Relaxed structures from a DFT study of interstitial Na at the threading screw (c-type) dislocation in AlN (P63mc)

They can include metastable forms and reference structures, such as a clean host or a free molecule. Learned potentials proposed many of the starting structures, and made any amorphous part.

The defect in the dipole's cell (Al336N336Na, charge +1), relaxed in r2SCAN:
673
Lattice="17.0646 -18.8737 2.4891 20.2065 18.8737 -2.4891 0 0 9.9566" pbc="T T T"
N 26.649 11.687 -1.414
N 17.388 11.664 -1.33
N 15.854 14.318 -1.29
N 20.468 11.691 -1.198
N 23.558 11.699 -1.231
N 18.923 14.401 -1.079
Al 14.226 9.879 -1.025
N 22.02 14.403 -1.039
Al 26.672 9.887 -0.87
Al 15.797 7.218 -0.826
Al 17.356 9.869 -0.766
Al 15.803 12.512 -0.83
N 20.474 17.104 -0.781
Al 25.101 7.208 -0.744
Al 20.456 9.883 -0.651
Al 23.56 9.894 -0.687
Al 25.127 12.582 -0.67
Al 17.338 4.502 -0.559
Al 18.897 7.184 -0.648
Al 22.001 7.191 -0.621
Al 18.91 12.573 -0.616
Al 22.018 12.583 -0.567
Al 20.441 4.496 -0.469
Al 23.549 4.5 -0.522
Al 17.356 15.259 -0.492
Al 20.474 15.273 -0.375
Al 18.886 1.809 -0.236
Al 21.988 1.807 -0.229
N 34.368 1.808 -0.216
N 4.919 4.511 -0.107
Al 1.817 0.889 0.101
Al 4.91 0.887 0.095
N 31.157 1.825 0.1
N 7.983 4.622 0.094
Al 14.103 -0.92 0.195
Al 7.949 0.93 0.25
Al 35.972 0.889 0.159
N 9.337 2.083 0.174
N 32.838 4.517 0.235
Al 26.504 -0.956 0.26
Al 32.777 0.921 0.327
N 9.598 7.213 0.397
Al 15.76 -3.578 0.491
Al 25.056 -3.604 0.505
Al 6.46 3.6 0.481
N 11.156 9.9 0.538
N 11.066 -4.502 0.602
N 11.158 4.511 0.584
N 29.775 -4.513 0.689
Al 29.583 -1.455 0.669
Al 11.064 1.505 0.673
N 29.7 4.521 0.692
Al 12.662 -3.526 0.825
Al 7.98 6.355 0.804
N 12.707 7.207 0.756
Al 26.59 -6.352 0.881
Al 28.049 -3.779 0.92
Al 31.307 3.566 0.921
Al 9.45 3.779 0.881
N 28.184 7.202 0.888
N 14.255 9.893 0.877
N 12.87 1.967 1.033
N 26.633 9.884 1.03
N 7.985 -4.483 1.058
N 26.577 4.539 1.125
N 14.276 4.556 1.093
N 15.813 7.208 1.074
N 17.371 9.875 1.133
N 15.834 12.521 1.065
Al 11.133 -6.282 1.182
N 31.41 -1.932 1.187
N 9.571 -1.73 1.225
Al 11.115 6.307 1.163
N 25.064 7.21 1.151
N 20.451 9.892 1.25
N 23.537 9.904 1.213
N 25.096 12.599 1.232
Al 9.575 -8.985 1.324
Al 29.732 -6.306 1.278
N 28.077 1.886 1.277
N 17.336 4.473 1.34
Al 29.78 6.304 1.293
N 18.898 7.176 1.251
N 21.986 7.188 1.28
Al 12.666 8.995 1.315
N 18.915 12.597 1.286
N 22.004 12.604 1.333
N 4.912 -4.473 1.352
N 20.43 4.473 1.431
N 23.522 4.484 1.38
N 17.37 15.296 1.417
Al 9.571 -3.612 1.511
N 6.443 -1.772 1.531
Al 28.222 8.993 1.473
Al 14.212 11.67 1.475
N 20.469 15.302 1.525
Al 8.023 -6.295 1.555
Al 31.327 -3.683 1.635
N 15.758 1.749 1.576
N 25.037 1.783 1.564
Al 12.699 3.685 1.556
Al 28.163 3.723 1.606
Al 14.231 6.343 1.572
Al 26.639 6.337 1.647
Al 15.785 8.997 1.62
N 3.368 -1.769 1.677
N 34.414 -1.759 1.673
N 18.863 1.77 1.664
N 21.962 1.774 1.671
Al 25.1 8.999 1.723
Al 26.659 11.657 1.67
Al 15.848 14.235 1.735
Al 17.329 6.292 1.811
Al 18.901 8.973 1.801
Al 22.003 8.988 1.837
Al 17.37 11.641 1.755
Al 23.563 11.687 1.848
Al 6.481 -3.606 1.92
Al 15.763 3.605 1.911
Al 20.44 6.288 1.911
Al 23.543 6.3 1.862
Al 20.462 11.677 1.878
N 17.284 -0.929 1.985
N 20.392 -0.923 1.972
N 23.467 -0.929 1.999
N 1.809 0.926 2.001
N 4.911 0.933 1.999
Al 29.406 0.962 2.04
Al 25.083 3.617 1.961
Al 18.925 14.36 1.998
Al 22.025 14.374 2.039
Al 3.375 -3.599 2.084
N 14.08 -0.976 2.115
N 26.441 -0.944 2.104
N 7.953 0.945 2.114
N 35.961 0.933 2.052
Al 18.872 3.599 2.071
Al 21.979 3.601 2.085
Al 7.898 -0.882 2.223
Al 10.681 -0.71 2.204
N 29.258 -0.749 2.239
Al 14.126 0.947 2.185
Al 26.51 0.881 2.242
N 32.76 0.955 2.248
N 18.873 -14.374 2.338
N 18.859 -3.612 2.253
N 21.969 -3.616 2.268
Al 32.775 -0.962 2.283
Al 4.914 -0.907 2.341
Al 17.301 0.91 2.331
Al 23.499 0.909 2.347
Al 20.514 17.066 2.296
N 15.748 -14.374 2.439
N 20.423 -6.297 2.433
N 15.744 -3.618 2.386
N 25.079 -3.63 2.412
Al 1.828 -0.906 2.387
Al 35.993 -0.903 2.382
Al 20.409 0.909 2.361
N 10.981 1.008 2.439
N 6.477 3.626 2.386
N 17.317 -11.687 2.519
N 20.427 -11.678 2.485
N 18.872 -8.99 2.518
N 21.978 -8.979 2.548
N 17.314 -6.299 2.489
N 23.537 -6.308 2.526
N 23.523 -11.643 2.602
N 15.767 -9 2.634
N 14.204 -11.673 2.701
N 25.098 -8.992 2.728
N 14.206 -6.338 2.691
N 12.634 -3.68 2.73
Al 15.727 -1.767 2.724
Al 18.845 -1.783 2.658
Al 21.933 -1.786 2.672
Al 3.368 1.787 2.681
N 9.554 3.704 2.739
N 8.025 6.332 2.704
N 26.645 -6.321 2.779
N 28.178 -3.673 2.771
Al 24.973 -1.795 2.789
Al 6.445 1.791 2.776
Al 34.418 1.769 2.818
N 31.307 3.717 2.815
Al 17.327 -15.288 2.888
Al 20.43 -15.29 2.86
N 12.644 -8.99 2.89
Al 20.413 -4.481 2.906
Al 18.88 -12.593 3.037
N 11.079 -11.673 3.005
Al 17.318 -4.479 2.963
Al 23.511 -4.492 2.988
Al 27.976 -1.806 2.97
Al 9.495 1.858 3.043
Al 4.915 4.49 2.969
Al 14.219 -15.287 3.07
Al 15.779 -12.59 3.144
Al 21.973 -12.583 3.08
Al 17.334 -9.895 3.147
Al 20.425 -9.885 3.106
Al 18.875 -7.184 3.068
Al 21.967 -7.179 3.092
N 11.085 -6.301 3.082
N 11.158 6.285 3.064
Al 23.512 -9.867 3.219
N 9.535 -8.986 3.223
Al 15.788 -7.202 3.194
N 29.785 -6.262 3.178
Al 14.238 -4.538 3.175
Al 7.979 4.53 3.226
N 29.738 6.308 3.197
N 12.708 8.981 3.215
Al 14.233 -9.884 3.331
Al 25.063 -7.195 3.27
Al 26.595 -4.512 3.269
Al 12.724 -1.959 3.318
Al 32.913 4.557 3.271
Al 12.676 -12.57 3.393
N 9.428 -3.72 3.381
Al 31.428 2.001 3.395
N 28.192 8.996 3.373
N 14.262 11.689 3.373
Al 26.63 -9.872 3.469
Al 12.68 -7.199 3.48
N 7.961 -6.326 3.455
N 12.665 3.527 3.452
N 28.065 3.768 3.472
N 14.246 6.277 3.466
N 26.599 6.353 3.545
Al 9.564 7.199 3.468
N 15.807 8.983 3.518
Al 11.125 -9.887 3.63
Al 28.179 -7.18 3.578
N 31.408 -3.613 3.55
N 25.079 9.007 3.622
Al 11.119 9.893 3.618
N 17.373 11.681 3.649
N 26.639 11.675 3.571
N 15.821 14.404 3.626
Al 11.103 -4.513 3.667
Al 11.073 4.503 3.683
N 17.344 6.271 3.709
N 18.908 8.976 3.7
N 21.998 8.987 3.738
N 23.554 11.704 3.748
Al 9.57 -7.204 3.841
Al 29.706 -4.47 3.767
N 6.437 -3.572 3.83
N 10.967 -1.363 3.802
N 29.648 1.462 3.783
N 15.779 3.565 3.801
Al 29.756 4.519 3.764
N 20.441 6.274 3.811
N 23.53 6.284 3.764
Al 12.66 7.194 3.846
N 20.464 11.69 3.779
N 25.064 3.585 3.87
N 18.925 14.391 3.896
N 22.023 14.404 3.939
N 3.353 -3.57 3.984
N 18.877 3.575 3.969
N 21.973 3.575 3.984
Al 28.213 7.211 3.956
Al 14.222 9.885 3.957
N 7.915 -0.861 4.07
N 14.114 0.867 4.099
N 26.543 0.871 4.095
Al 14.191 4.488 4.146
Al 26.663 9.883 4.113
Al 15.793 12.552 4.145
Al 7.976 -4.591 4.176
Al 9.295 -2.052 4.203
N 4.901 -0.872 4.24
N 32.95 -0.88 4.216
N 17.297 0.877 4.224
N 23.503 0.879 4.248
Al 27.929 2.057 4.225
Al 26.589 4.612 4.243
Al 15.772 7.19 4.151
Al 25.079 7.231 4.238
Al 17.341 9.871 4.212
N 20.505 17.102 4.196
N 1.834 -0.873 4.285
N 36.052 -0.853 4.278
Na 30 -0.706 4.307
N 20.412 0.881 4.26
Al 12.44 1.763 4.251
Al 18.882 7.183 4.328
Al 20.45 9.883 4.328
Al 23.551 9.902 4.293
Al 25.125 12.585 4.309
Al 4.916 -4.501 4.431
Al 17.306 4.493 4.416
Al 21.989 7.195 4.359
Al 18.91 12.569 4.368
Al 22.016 12.585 4.414
Al 20.423 4.496 4.509
Al 23.527 4.506 4.458
Al 17.375 15.255 4.494
N 15.794 -1.824 4.618
N 18.876 -1.811 4.557
N 21.977 -1.813 4.572
N 3.399 1.816 4.581
Al 15.696 1.803 4.595
Al 20.481 15.271 4.604
Al 31.93 -2.262 4.677
Al 6.451 -1.805 4.67
N 25.085 -1.815 4.69
Al 34.551 -1.797 4.696
N 6.531 1.814 4.677
Al 18.849 1.808 4.734
Al 25.056 1.809 4.681
N 34.491 1.829 4.713
N 17.32 -15.259 4.787
N 20.432 -15.259 4.76
N 20.43 -4.5 4.806
Al 3.38 -1.807 4.763
Al 21.962 1.809 4.753
N 18.88 -12.576 4.937
N 17.324 -4.507 4.862
N 23.549 -4.507 4.889
N 28.187 -1.875 4.857
N 9.711 1.861 4.9
N 4.947 4.503 4.871
N 14.203 -15.259 4.964
N 15.765 -12.574 5.044
N 21.988 -12.567 4.98
N 17.329 -9.895 5.046
N 20.435 -9.882 5.007
N 18.879 -7.195 4.968
N 21.989 -7.188 4.992
N 23.542 -9.872 5.118
N 15.786 -7.226 5.092
N 14.262 -4.616 5.07
Al 17.334 -0.881 5.058
Al 20.422 -0.883 5.052
Al 23.518 -0.879 5.091
Al 1.851 0.891 5.08
Al 4.954 0.885 5.084
Al 36.046 0.901 5.135
N 8.063 4.52 5.116
Al 17.332 -17.085 5.194
N 14.213 -9.873 5.229
N 25.104 -7.201 5.167
N 26.671 -4.523 5.157
N 12.909 -2.077 5.152
Al 14.299 -0.923 5.223
Al 26.676 -0.924 5.191
Al 8.142 0.925 5.179
N 31.615 2.087 5.219
N 32.936 4.626 5.17
N 12.661 -12.525 5.283
Al 18.879 -3.578 5.332
Al 21.978 -3.581 5.344
Al 18.885 -14.389 5.416
N 26.668 -9.882 5.367
N 12.649 -7.205 5.382
Al 33.01 0.953 5.354
N 9.611 7.199 5.366
Al 15.786 -14.389 5.517
N 11.093 -9.884 5.53
N 28.232 -7.195 5.475
Al 20.429 -6.277 5.512
Al 15.786 -3.594 5.452
Al 25.079 -3.586 5.496
Al 6.487 3.584 5.475
N 11.156 9.886 5.517
Al 17.339 -11.692 5.597
Al 20.43 -11.684 5.563
Al 18.884 -8.983 5.596
Al 21.975 -8.974 5.63
Al 17.338 -6.284 5.564
Al 23.529 -6.281 5.609
N 11.088 -4.504 5.566
N 11.18 4.507 5.575
Al 23.515 -11.666 5.69
Al 15.8 -8.997 5.715
N 9.539 -7.199 5.741
N 29.805 -4.482 5.658
Al 11.185 -1.496 5.653
Al 29.85 1.653 5.705
N 29.758 4.478 5.672
N 12.705 7.195 5.742
Al 14.246 -11.663 5.775
Al 25.077 -8.985 5.807
Al 14.268 -6.346 5.785
Al 28.166 -3.511 5.827
Al 9.584 3.533 5.802
Al 8.02 6.298 5.775
Al 26.628 -6.293 5.85
Al 12.798 -3.772 5.859
N 28.191 7.204 5.858
N 14.26 9.886 5.854
Al 12.682 -8.991 5.969
N 9.378 -1.96 6.015
Al 31.489 3.782 5.972
N 14.264 4.488 6.029
N 15.807 7.189 6.047
N 26.646 9.902 6.013
N 15.852 12.538 6.038
Al 11.129 -11.671 6.091
Al 11.132 -6.3 6.147
N 7.972 -4.549 6.079
N 28.02 1.979 6.052
N 26.59 4.57 6.145
N 25.07 7.221 6.137
N 17.37 9.87 6.108
N 12.677 1.737 6.195
Al 11.113 6.287 6.153
N 18.9 7.176 6.228
N 20.455 9.892 6.229
N 23.542 9.911 6.192
N 25.109 12.61 6.208
Al 9.576 -8.987 6.3
Al 29.72 -6.279 6.25
N 4.911 -4.467 6.33
N 17.338 4.477 6.318
Al 29.783 6.302 6.257
N 21.99 7.187 6.259
Al 12.67 8.986 6.292
N 18.924 12.593 6.267
N 22.011 12.606 6.312
N 31.433 -1.818 6.374
N 20.437 4.473 6.409
N 23.531 4.477 6.358
Al 28.232 8.999 6.45
Al 14.231 11.667 6.443
N 17.388 15.289 6.396
Al 9.55 -3.677 6.539
N 15.807 1.777 6.498
Al 12.677 3.617 6.483
Al 14.226 6.299 6.525
N 20.479 15.302 6.502
Al 8.016 -6.337 6.558
N 34.518 -1.781 6.595
N 6.493 -1.743 6.566
N 18.884 1.772 6.635
N 25.106 1.75 6.582
Al 28.157 3.696 6.599
Al 26.648 6.358 6.641
Al 15.785 8.984 6.593
Al 26.683 11.69 6.648
Al 31.265 -3.718 6.696
N 3.389 -1.766 6.663
N 21.989 1.77 6.654
Al 25.108 9.013 6.704
Al 17.372 11.642 6.729
Al 17.331 6.293 6.788
Al 23.55 6.298 6.839
Al 18.904 8.972 6.778
Al 22.008 8.989 6.815
Al 23.573 11.694 6.826
Al 15.861 14.261 6.77
Al 6.487 -3.6 6.9
Al 15.77 3.61 6.888
Al 25.097 3.606 6.936
Al 20.443 6.288 6.889
Al 20.469 11.677 6.858
N 17.333 -0.928 6.963
N 20.432 -0.923 6.951
N 23.547 -0.929 6.984
N 1.839 0.927 6.98
N 4.957 0.934 6.978
N 36.013 0.93 7.039
Al 18.879 3.601 7.045
Al 18.931 14.363 6.975
Al 22.035 14.378 7.017
N 17.361 -17.05 7.093
Al 3.38 -3.597 7.067
N 26.753 -0.977 7.12
N 14.293 -0.938 7.088
N 8.163 0.981 7.1
Al 21.988 3.599 7.065
N 18.878 -3.611 7.232
N 21.99 -3.615 7.243
Al 8.127 -0.942 7.172
Al 11.57 0.72 7.179
Al 14.354 0.889 7.195
Al 26.731 0.937 7.186
N 32.97 0.92 7.209
N 18.895 -14.369 7.316
Al 4.953 -0.904 7.326
Al 30.313 -0.706 7.274
Al 17.341 0.912 7.305
Al 20.433 0.91 7.339
Al 23.545 0.909 7.329
Al 20.503 17.064 7.279
N 15.787 -14.358 7.416
N 20.433 -6.298 7.412
N 15.769 -3.619 7.358
N 25.109 -3.625 7.391
N 11.267 -0.997 7.416
Al 1.852 -0.905 7.37
Al 33.086 -0.895 7.351
Al 36.05 -0.906 7.387
N 29.981 0.993 7.387
N 6.499 3.622 7.371
N 17.332 -11.679 7.497
N 20.442 -11.68 7.464
N 18.881 -8.989 7.496
N 21.989 -8.986 7.528
N 17.325 -6.3 7.464
N 23.547 -6.303 7.507
N 23.549 -11.674 7.585
N 15.778 -8.987 7.614
Al 18.879 -1.782 7.64
Al 21.979 -1.785 7.647
N 14.234 -11.637 7.675
N 25.104 -9.001 7.704
N 14.223 -6.324 7.685
N 26.657 -6.339 7.74
N 12.693 -3.695 7.718
N 28.232 -3.686 7.739
Al 15.803 -1.784 7.745
Al 25.098 -1.776 7.724
Al 3.396 1.788 7.657
Al 6.518 1.773 7.711
N 9.611 3.686 7.707
N 8.038 6.341 7.667
Al 20.451 -15.289 7.838
Al 34.48 1.793 7.838
N 31.347 3.676 7.841
Al 17.354 -15.282 7.867
N 12.648 -8.981 7.869
Al 17.334 -4.483 7.938
Al 20.428 -4.48 7.884
Al 14.262 -15.264 8.026
Al 18.892 -12.59 8.016
N 11.094 -11.666 7.994
Al 18.883 -7.184 8.046
N 11.09 -6.277 8.048
Al 23.529 -4.482 7.969
Al 12.753 -1.85 8.017
Al 4.926 4.483 7.951
Al 15.795 -12.577 8.12
Al 21.987 -12.591 8.061
Al 17.342 -9.89 8.126
Al 20.433 -9.887 8.085
Al 21.976 -7.182 8.07
N 11.161 6.305 8.054
Al 23.524 -9.886 8.195
N 9.541 -8.969 8.201
Al 15.801 -7.195 8.181
Al 25.071 -7.203 8.24
N 29.78 -6.298 8.154
Al 14.269 -4.521 8.203
Al 26.617 -4.535 8.199
Al 31.373 1.84 8.163
Al 8.008 4.542 8.155
N 29.738 6.282 8.156
N 12.711 8.987 8.191
Al 14.246 -9.862 8.312
Al 28.126 -1.952 8.292
Al 9.523 1.964 8.297
Al 32.929 4.526 8.306
N 28.197 8.984 8.349
N 14.267 11.673 8.344
Al 12.723 -12.513 8.379
Al 26.632 -9.888 8.445
N 9.582 -3.518 8.436
N 12.819 3.726 8.353
N 14.287 6.331 8.426
Al 12.684 -7.187 8.454
N 8.001 -6.268 8.453
N 31.442 -3.756 8.524
N 28.181 3.564 8.499
N 26.637 6.302 8.534
Al 9.566 7.201 8.452
N 15.82 8.995 8.494
Al 11.128 -9.875 8.611
Al 28.178 -7.198 8.559
Al 11.145 4.516 8.641
N 25.093 8.994 8.6
Al 11.118 9.884 8.596
Al 11.175 -4.495 8.665
N 17.359 6.279 8.691
N 23.543 6.276 8.738
N 18.919 8.972 8.678
N 22.006 8.984 8.715
Al 9.588 -7.185 8.832
Al 29.737 -4.528 8.763
N 6.468 -3.557 8.79
N 29.913 -1.397 8.815
N 11.28 1.373 8.777
N 15.812 3.578 8.797
N 25.084 3.569 8.831
Al 29.799 4.506 8.757
N 20.453 6.273 8.788
Al 12.676 7.206 8.812
N 18.898 3.574 8.945
Al 28.228 7.2 8.946
N 3.369 -3.569 8.965
N 14.334 0.869 9.043
N 21.991 3.574 8.963
Al 8.059 -4.481 9.133
N 8.136 -0.86 9.086
N 26.686 0.859 9.111
Al 14.274 4.595 9.146
Al 9.815 -1.755 9.238
N 4.951 -0.872 9.218
N 32.978 -0.895 9.188
N 17.354 0.878 9.204
N 20.436 0.88 9.238
N 23.538 0.874 9.223
Al 12.955 2.059 9.178
Al 26.642 4.531 9.2
Al 31.576 -2.064 9.322
N 1.836 -0.877 9.267
N 36.014 -0.879 9.283
Al 4.945 -4.489 9.407
Al 28.188 1.888 9.371
N 18.845 -1.811 9.539
N 21.947 -1.818 9.542
Al 6.557 -1.797 9.584
N 15.713 -1.809 9.646
N 25.013 -1.84 9.61
N 3.361 1.815 9.555
N 6.448 1.829 9.606
Al 15.805 1.809 9.636
Al 25.111 1.807 9.622
N 20.446 -15.259 9.737
Al 3.405 -1.804 9.733
Al 34.479 -1.823 9.735
N 17.334 -15.257 9.768
N 17.297 -4.499 9.84
N 20.414 -4.501 9.784
N 14.222 -15.254 9.931
N 18.881 -12.573 9.916
N 18.867 -7.191 9.947
N 23.524 -4.515 9.868
N 12.528 -1.854 9.876
N 15.768 -12.569 10.021
N 21.991 -12.574 9.96
N 17.321 -9.886 10.026
N 20.43 -9.883 9.985
N 21.977 -7.192 9.969
Al 17.294 -0.88 10.047
Al 20.4 -0.885 10.028
N 23.534 -9.881 10.092
N 15.76 -7.197 10.078
N 25.079 -7.233 10.139
N 26.591 -4.63 10.096
N 14.181 -4.515 10.093
N 27.893 -2.109 10.105
Al 23.481 -0.889 10.053
Al 17.361 -17.082 10.179
N 14.208 -9.873 10.211
N 12.666 -12.551 10.278
N 26.664 -9.885 10.347
Al 18.862 -3.578 10.31
Al 21.961 -3.583 10.323
Al 18.894 -14.387 10.395
N 12.634 -7.197 10.351
Al 15.794 -14.382 10.493
Al 20.432 -11.685 10.541
N 11.091 -9.887 10.508
N 28.222 -7.206 10.463
Al 17.325 -6.276 10.547
Al 20.42 -6.277 10.49
Al 17.338 -11.686 10.576
Al 18.879 -8.981 10.575
Al 21.97 -8.977 10.605
Al 23.517 -6.29 10.581
Al 23.518 -11.671 10.659
Al 15.787 -8.982 10.695
N 9.543 -7.192 10.728
Al 14.246 -11.667 10.762
Al 25.065 -9.002 10.785
Al 14.226 -6.292 10.757
Al 12.678 -8.982 10.947
Al 11.127 -11.679 11.063
N 17.31 -17.061 12.078
